Task: estimate the DFT-r2SCAN result for tetragonal actinium niobium oxide AcNbO<sub>4</sub> [No. 88].
Answer: bulk modulus K 110 GPa

Q: What does DFT-r2SCAN give for orthorhombic intermetallic Fe<sub>3</sub>Zn<sub>5</sub> [No. 65]?
A: The bulk modulus K is 126 GPa.

Task: estimate the DFT-r2SCAN result for monoclinic yttrium rhodium germanide Y<sub>2</sub>RhGe [No. 11].
Answer: bulk modulus K 89 GPa

Q: What does r²SCAN+rVV10 give for SrSb2 [P21/m]?
A: The bulk modulus K is 37 GPa.

Task: estimate the r²SCAN+rVV10 result for Ni2AuSn4 [R-3m].
Answer: bulk modulus K 106 GPa

Q: What does DFT-PBEsol give for cubic titanium tantalum nitride Ti<sub>7</sub>TaN<sub>8</sub> [No. 225]?
A: The bulk modulus K is 308 GPa.

Q: What does r²SCAN+D4 give for monoclinic silver mercury fluoride AgHg<sub>2</sub>F<sub>3</sub> [No. 12]?
A: The bulk modulus K is 40 GPa.

Q: What does DFT-r2SCAN give for C14 HfFe2 [P63/mmc]?
A: The bulk modulus K is 150 GPa.

Task: estimate the DFT-r2SCAN result for monoclinic K<sub>3</sub>NpO<sub>6</sub> [No. 14].
Answer: bulk modulus K 31 GPa

Q: What does r²SCAN+U give for Ca2CrO4 [Pna21]?
A: The bulk modulus K is 97 GPa.

Q: What does DFT-r2SCAN give for Fe13Ge2 [P-1]?
A: The bulk modulus K is 160 GPa.

Task: estimate the DFT-r2SCAN result for monoclinic Ag<sub>2</sub>GeS<sub>3</sub> [No. 14].
Answer: bulk modulus K 39 GPa

Q: What does r²SCAN+rVV10 give for rhombohedral GeSbTe<sub>3</sub> [No. 160]?
A: The bulk modulus K is 33 GPa.

Task: estimate the DFT-r2SCAN result for ScRhAl [I4mm].
Answer: bulk modulus K 125 GPa

Task: estimate the DFT-r2SCAN result for orthorhombic potassium vanadium oxide KV<sub>3</sub>O<sub>7</sub> [No. 59].
Answer: bulk modulus K 35 GPa

Q: What does DFT-r2SCAN give for orthorhombic intermetallic Dy<sub>2</sub>Ru<sub>2</sub>Be [No. 71]?
A: The bulk modulus K is 117 GPa.

Q: What does r²SCAN+rVV10 give for Ta5Sb4 [I4/m]?
A: The bulk modulus K is 118 GPa.

Q: What does r²SCAN+U give for monoclinic Ca<sub>3</sub>Ni<sub>4</sub>O<sub>32</sub>S<sub>8</sub>Zn [No. 12]?
A: The bulk modulus K is 73 GPa.

Q: What does DFT-r2SCAN give for BaP3 [C2/m]?
A: The bulk modulus K is 46 GPa.

Q: What does DFT-r2SCAN give for orthorhombic intermetallic Ba<sub>2</sub>InBi<sub>3</sub> [No. 62]?
A: The bulk modulus K is 27 GPa.

Q: What does DFT-r2SCAN give for orthorhombic intermetallic ZrCuZn<sub>5</sub> [No. 62]?
A: The bulk modulus K is 116 GPa.

Q: What does DFT-r2SCAN give for tetragonal intermetallic FeIr<sub>8</sub> [No. 139]?
A: The bulk modulus K is 343 GPa.

Task: estimate the r²SCAN+rVV10 result for monoclinic Ba<sub>3</sub>Cl<sub>2</sub>Ge [No. 12].
Answer: bulk modulus K 25 GPa

Q: What does DFT-r2SCAN give for cubic barium zirconium oxide Ba<sub>6</sub>ZrO<sub>8</sub> [No. 225]?
A: The bulk modulus K is 80 GPa.

Task: estimate the r²SCAN+rVV10 result for cubic scandium zinc oxide Sc<sub>3</sub>ZnO [No. 221].
Answer: bulk modulus K 111 GPa

Q: What does DFT-r2SCAN give for monoclinic Ca<sub>2</sub>GaGeN [No. 11]?
A: The bulk modulus K is 40 GPa.

Q: What does DFT-r2SCAN give for SrRh2Al3 [Cmcm]?
A: The bulk modulus K is 100 GPa.

Q: What does DFT-r2SCAN give for CaFe2O4-type CdO<sub>4</sub>Rh<sub>2</sub>?
A: The bulk modulus K is 212 GPa.

Task: estimate the DFT-PBEsol result for NP-LaPtSn.
Answer: bulk modulus K 104 GPa

Q: What does DFT-r2SCAN give for hexagonal zirconium gallium telluride Zr<sub>6</sub>GaTe<sub>2</sub> [No. 189]?
A: The bulk modulus K is 117 GPa.

Task: estimate the DFT-r2SCAN result for tetragonal zirconium tantalum nitride ZrTaN [No. 129].
Answer: bulk modulus K 233 GPa

Task: estimate the DFT-r2SCAN result for rhombohedral Al<sub>6</sub>C<sub>3</sub>N<sub>2</sub> [No. 166].
Answer: bulk modulus K 178 GPa